First-principles data

According to rSCAN, MgSn5Te6 (space group C2/m, monoclinic) (remark: doubtful: it includes the strain energy of another functional's geometry) has a formation energy of -0.37 eV/atom. According to r2SCAN, the (10-10) surface of MgCd2Se3 (space group P-3m1) (10.3 Å film) has an ionization energy of 5.17 eV. According to MS0, Bi substituting for Sb in Hf5GaSb3 (space group P63/mcm) (1 in 12) (remark: doubtful: it includes the strain energy of another functional's geometry) has a substitution energy of 0.91 eV. According to HSE06, PrTlTe2 (space group R-3m, rhombohedral) has a net magnetic moment of 0.52 μB/atom. At the r²SCAN+rVV10 level, CoNi2Al2 (space group R-3m, rhombohedral) shows a net magnetic moment of 0.22 μB/atom. At the TM level, a neutral nitrogen interstitial in SrRh2Ga2 (space group I4/mmm, tetragonal) (25-atom simulation cell, with respect to the elemental phases) (remark: doubtful: it includes the strain energy of another functional's geometry) shows a formation energy of 0.59 eV. According to r²SCAN+D3(BJ)-ATM, SrRh2Zn2(1 0 0) (space group I4/mmm, tetragonal) (8.5 Å slab) has a density of states within about 0.2 eV of the Fermi level of 0.502 states/eV per atom. When undoped V2O5 (Pmmn) is measured, the band gap is 2.23 eV. At the WC level, arsenic incorporated on the vanadium sublattice in high-pressure delta-vanadium pentoxide (1 out of 8) shows a computed widest gap near the Fermi level of 1.732 eV and a computed gap between filled and empty levels of 1.732 eV. At the HSE06 level, Se substituting for O in RbAgO2 (space group C2/c) (1 in 16) shows a substitution energy of 0.80 eV. According to r2SCAN, MgMnPd6(1 0 0) (space group I4mm, tetragonal) (7.8 Å slab) has a computed band gap of 0.00 eV. At the PBEsol level, gallium incorporated on the antimony sublattice in HgSbAs (space group P3m1, trigonal) (1 out of 9) shows a substitution energy of -0.15 eV. At the PBEsol level, Cs2CaClI3(1 0 0) (space group Immm, orthorhombic) (10.7 Å slab) shows an ionization energy of 5.45 eV. At the MS-B86bl level, B substituting for Si (next to 3 Ge and 1 Sn) in Si2GeSn (space group R-3m) (1 in 16) (remark: doubtful: it includes the strain energy of another functional's geometry) shows a substitution energy of 1.24 eV. According to LDA, Mg2Cd2S3Te (space group P3m1, trigonal) has a computed band gap of 0.19 eV. At the HSE06 level, NbVMn2 (space group P4/mmm, tetragonal) shows a density of states within about 0.4 eV of the Fermi level of 0.239 states/eV per atom. At the HSE06 level, Ti7TaC4 (space group R3m) shows a density of states within about 0.4 eV of the Fermi level of 0.396 states/eV per atom. At the HSE06 level, Fe3InSnPb (space group Amm2, orthorhombic) shows a computed band gap of 0.00 eV. At the HSE06 level, a neutral Zr vacancy in a sheet of ZrS2Br2 (30-atom cell) shows an electron affinity of 6.26 eV. According to r2SCAN, BeCdO2 (space group I-42d, tetragonal) has a volume of 10.4 Å³/atom. At the r²SCAN+rVV10 level, rocksalt chromium nitride(0 0 1) (6.1 Å slab) (remark: not the ground state) shows a density of states within about 0.2 eV of the Fermi level of 0.731 states/eV per atom, a spin polarisation near the Fermi level of 97.21 % and a largest spin moment on one atom of 3.087 μB. At the HSE12 level, YIrPtSi2 (space group P4/nmm, tetragonal) shows a density of states within about 0.2 eV of the Fermi level of 0.231 states/eV per atom. At the HSE06 level, lutetium incorporated on the tin sublattice in Cr3Si-type Mo3Sn (1 out of 8) shows a substitution energy of 1.57 eV. At the r2SCAN level, a neutral gold self-interstitial in Ba2Au6Ge3 (space group P31m, trigonal) (33-atom simulation cell, with respect to the elemental phases) shows a formation energy of -0.25 eV. According to PBEsol, TiV4Cr (space group C2/m) has a lowest optical phonon at the zone centre (negative if imaginary) of 68.41 cm⁻¹. At the r2SCAN level, In4GaAs4Sb (space group Imm2, orthorhombic) shows a volume of 28.6 Å³/atom. According to PBEsol+DMFT, Hf2NbGe2 (space group P4/mbm, tetragonal) has a largest lasting moment of a d shell in the paramagnet of 0.134 μB, a largest instantaneous moment of a d shell of 1.736 μB and a mass enhancement of the quasiparticles of 1.062. At the MACE-MPA-0 (machine-learned potential) level, antimony incorporated on the silicon sublattice in alpha-iron disilicide (1 out of 36) shows a substitution energy of 1.95 eV. According to r2SCAN, the neutral rhodium vacancy in TaRh (space group P4/nmm, tetragonal) (Rh-rich limit, 32-atom supercell) has a formation energy of 1.95 eV. At the HSE06 level, a (0001) surface slab of TiZn3 (about 8 Å thick, with silver in place of the outermost zinc) shows a density of states within about 0.2 eV of the Fermi level of 0.539 states/eV per atom. At the rev-vdW-DF2 level, an isolated sheet of ZrTeSe4 (space group P2/m, monoclinic) (1 layer thick) shows a cleavage energy of 0.30 J/m2. At the HSE06 level, RuCoCu (space group P-3m1) (remark: doubtful: it includes the strain energy of another functional's geometry) shows a formation energy of 0.12 eV/atom. According to HSE06, Co substituting for Pd (next to 4 Cr and 8 Pd) in CrPd6Ga (space group P4/mmm) (1 in 24) has a density of states within about 0.4 eV of the Fermi level of 0.460 states/eV per atom.